Computed values

alpha-Pt2Si, geometry optimized at the r²SCAN level
functional: r2SCAN
(ρ₀λ)_a, constant mean free path: 17.1 ×10⁻¹⁶ Ω m²
product of bulk resistivity and electron mean free path for current along c, with constant mean free path: 6.25 ×10⁻¹⁶ Ω m²
ratio λ/⟨σ⟩ of mean free path to direction-averaged conductivity (constant λ): 10.8 ×10⁻¹⁶ Ω m²

half-Heusler LiInSn (F-43m), geometry optimized at the r²SCAN level
functional: r2SCAN
remark: its Fermi surface is small, so slight doping could change this greatly
product of bulk resistivity and electron mean free path, ρ₀λ, for constant mean free path: 206 ×10⁻¹⁶ Ω m²

Pt3Sb (I4/mmm), geometry optimized at the r²SCAN level
functional: PBEsol
(ρ₀λ)_a, constant mean free path: 39.9 ×10⁻¹⁶ Ω m²
product of bulk resistivity and electron mean free path for current along c, with constant mean free path: 159 ×10⁻¹⁶ Ω m²
ratio λ/⟨σ⟩ of mean free path to direction-averaged conductivity (constant λ): 53.2 ×10⁻¹⁶ Ω m²

Ni3Sn4 (C2/m), crystal structure from r²SCAN, cell edges b, c, a in order of increasing length
functional: r2SCAN
ratio λ/⟨σ⟩ of mean free path to direction-averaged conductivity (constant λ): 14.2 ×10⁻¹⁶ Ω m²

B2 RhAl (Pm-3m), geometry optimized at the r²SCAN level
functional: LAK
product of bulk resistivity and electron mean free path, ρ₀λ, for constant mean free path: 17.9 ×10⁻¹⁶ Ω m²

Nb2CAs MAX phase (P63/mmc), r2SCAN structure
functional: r²SCAN + SOC
(ρ₀λ)_a, constant mean free path: 13.9 ×10⁻¹⁶ Ω m²
product of bulk resistivity and electron mean free path for current along c, with constant mean free path: 11.1 ×10⁻¹⁶ Ω m²
ratio λ/⟨σ⟩ of mean free path to direction-averaged conductivity (constant λ): 12.8 ×10⁻¹⁶ Ω m²

Pd3P (Pnma), r2SCAN structure, axes c < a < b
functional: r2SCAN
(ρ₀λ)_a, constant mean free path: 16.3 ×10⁻¹⁶ Ω m²
ρλ along the b axis at constant λ: 19.5 ×10⁻¹⁶ Ω m²
product of bulk resistivity and electron mean free path for current along c, with constant mean free path: 16.9 ×10⁻¹⁶ Ω m²
ratio λ/⟨σ⟩ of mean free path to direction-averaged conductivity (constant λ): 17.5 ×10⁻¹⁶ Ω m²

Hf2Be17 (R-3m), geometry optimized at the r²SCAN level
functional: HSE06
(ρ₀λ)_a, constant mean free path: 18.3 ×10⁻¹⁶ Ω m²
product of bulk resistivity and electron mean free path for current along c, with constant mean free path: 18.2 ×10⁻¹⁶ Ω m²
ratio λ/⟨σ⟩ of mean free path to direction-averaged conductivity (constant λ): 18.3 ×10⁻¹⁶ Ω m²

CaCu (P2_1/m), r2SCAN-relaxed structure, b < a < c
functional: HSE06
ratio λ/⟨σ⟩ of mean free path to direction-averaged conductivity (constant λ): 18.0 ×10⁻¹⁶ Ω m²

ZrAu4 (Pnma), r2SCAN-relaxed structure, b < a < c
functional: LAK
(ρ₀λ)_a, constant mean free path: 24.9 ×10⁻¹⁶ Ω m²
ρλ along the b axis at constant λ: 17.2 ×10⁻¹⁶ Ω m²
product of bulk resistivity and electron mean free path for current along c, with constant mean free path: 22.8 ×10⁻¹⁶ Ω m²
ratio λ/⟨σ⟩ of mean free path to direction-averaged conductivity (constant λ): 21.1 ×10⁻¹⁶ Ω m²

NiRhP (P-62m), r2SCAN structure
functional: r²SCAN + SOC
(ρ₀λ)_a, constant mean free path: 18.5 ×10⁻¹⁶ Ω m²
product of bulk resistivity and electron mean free path for current along c, with constant mean free path: 18.5 ×10⁻¹⁶ Ω m²
ratio λ/⟨σ⟩ of mean free path to direction-averaged conductivity (constant λ): 18.5 ×10⁻¹⁶ Ω m²

Cu3Au-type VIr3
functional: HSE06
remark: not checked against measurements; this method has a lower state, which isn't used
product of bulk resistivity and electron mean free path, ρ₀λ, for constant mean free path: 11.3 ×10⁻¹⁶ Ω m²

PtPb4 (P4/nbm), geometry optimized at the r²SCAN level
functional: LAK
(ρ₀λ)_a, constant mean free path: 16.8 ×10⁻¹⁶ Ω m²
product of bulk resistivity and electron mean free path for current along c, with constant mean free path: 16.7 ×10⁻¹⁶ Ω m²
ratio λ/⟨σ⟩ of mean free path to direction-averaged conductivity (constant λ): 16.8 ×10⁻¹⁶ Ω m²

ZrCuGe (Pnma), r2SCAN-relaxed structure, b < a < c
functional: HSE06
(ρ₀λ)_a, constant mean free path: 14.8 ×10⁻¹⁶ Ω m²
ρλ along the b axis at constant λ: 24.6 ×10⁻¹⁶ Ω m²
product of bulk resistivity and electron mean free path for current along c, with constant mean free path: 25.6 ×10⁻¹⁶ Ω m²
ratio λ/⟨σ⟩ of mean free path to direction-averaged conductivity (constant λ): 20.4 ×10⁻¹⁶ Ω m²

Ni2Si (Pnma)
functional: PBEsol
remark: not checked against measurements
(ρ₀λ)_a, constant mean free path: 10.6 ×10⁻¹⁶ Ω m²
ρλ along the b axis at constant λ: 11.1 ×10⁻¹⁶ Ω m²
product of bulk resistivity and electron mean free path for current along c, with constant mean free path: 12.4 ×10⁻¹⁶ Ω m²
directionally averaged resistivity–mean free path product, constant-λ approximation: 11.3 ×10⁻¹⁶ Ω m²

Li5In4 (P-3m1), geometry optimized at the r²SCAN level
functional: r2SCAN
(ρ₀λ)_a, constant mean free path: 24.6 ×10⁻¹⁶ Ω m²
product of bulk resistivity and electron mean free path for current along c, with constant mean free path: 24.1 ×10⁻¹⁶ Ω m²
ratio λ/⟨σ⟩ of mean free path to direction-averaged conductivity (constant λ): 24.4 ×10⁻¹⁶ Ω m²

tetragonal YC2
functional: TASK
remark: not checked against measurements
(ρ₀λ)_a, constant mean free path: 13.7 ×10⁻¹⁶ Ω m²
product of bulk resistivity and electron mean free path for current along c, with constant mean free path: 8.00 ×10⁻¹⁶ Ω m²
directionally averaged resistivity–mean free path product, constant-λ approximation: 11.1 ×10⁻¹⁶ Ω m²

Ni5Ga3 (Cmmm), with the a axis shorter than b
functional: TASK
remark: not checked against measurements
(ρ₀λ)_a, constant mean free path: 11.1 ×10⁻¹⁶ Ω m²
ρλ along the b axis at constant λ: 16.0 ×10⁻¹⁶ Ω m²
product of bulk resistivity and electron mean free path for current along c, with constant mean free path: 12.5 ×10⁻¹⁶ Ω m²
directionally averaged resistivity–mean free path product, constant-λ approximation: 12.9 ×10⁻¹⁶ Ω m²

Y11Ni4In9 (Cmmm), crystal structure from r2SCAN, cell edges c, a, b in order of increasing length
functional: HSE06
(ρ₀λ)_a, constant mean free path: 46.7 ×10⁻¹⁶ Ω m²
ρλ along the b axis at constant λ: 67.3 ×10⁻¹⁶ Ω m²
product of bulk resistivity and electron mean free path for current along c, with constant mean free path: 15.0 ×10⁻¹⁶ Ω m²
ratio λ/⟨σ⟩ of mean free path to direction-averaged conductivity (constant λ): 29.2 ×10⁻¹⁶ Ω m²

BaPd2Sb2 (I4/mmm), r2SCAN structure
functional: LAK
remark: without dispersion, so weakly bound layers or chains may lie too far apart
(ρ₀λ)_a, constant mean free path: 17.9 ×10⁻¹⁶ Ω m²
product of bulk resistivity and electron mean free path for current along c, with constant mean free path: 12.8 ×10⁻¹⁶ Ω m²
ratio λ/⟨σ⟩ of mean free path to direction-averaged conductivity (constant λ): 15.8 ×10⁻¹⁶ Ω m²

ScPdSn (P-62c), geometry optimized at the r²SCAN level
functional: HSE06
(ρ₀λ)_a, constant mean free path: 80.3 ×10⁻¹⁶ Ω m²
product of bulk resistivity and electron mean free path for current along c, with constant mean free path: 27.2 ×10⁻¹⁶ Ω m²
ratio λ/⟨σ⟩ of mean free path to direction-averaged conductivity (constant λ): 48.6 ×10⁻¹⁶ Ω m²

La5Pb3As (P6_3/mcm), geometry optimized at the r²SCAN level
functional: r²SCAN + SOC
remark: its Fermi surface is small, so slight doping could change this greatly
(ρ₀λ)_a, constant mean free path: 475 ×10⁻¹⁶ Ω m²
product of bulk resistivity and electron mean free path for current along c, with constant mean free path: 357 ×10⁻¹⁶ Ω m²
ratio λ/⟨σ⟩ of mean free path to direction-averaged conductivity (constant λ): 428 ×10⁻¹⁶ Ω m²

C15 MgCu2
functional: r²SCAN + SOC
remark: not checked against measurements
product of bulk resistivity and electron mean free path, ρ₀λ, for constant mean free path: 8.06 ×10⁻¹⁶ Ω m²

4H-Ag (P6_3/mmc)
functional: PBEsol
remark: not checked against measurements
(ρ₀λ)_a, constant mean free path: 8.40 ×10⁻¹⁶ Ω m²
product of bulk resistivity and electron mean free path for current along c, with constant mean free path: 8.72 ×10⁻¹⁶ Ω m²
directionally averaged resistivity–mean free path product, constant-λ approximation: 8.50 ×10⁻¹⁶ Ω m²